Calculated properties

We ran PBEsol on the neutral point defect V_Ca (site 2 of 2) in hexagonal calcium antimonide CaSb [P6̄2m, #189] (Sb-rich case, periodic cell with 36 atoms) (remark: doubtful) and found that its formation energy is 1.9 eV.

We ran LAK on the point defect Pd_Cu in rhombohedral copper gallium titanium oxide CuGaTi₂O₆ [R3, #146] (site fraction 1/4) and found that its net spin magnetisation per cell is 1 μB and its largest local magnetic moment (spin contribution) is 0.869 μB.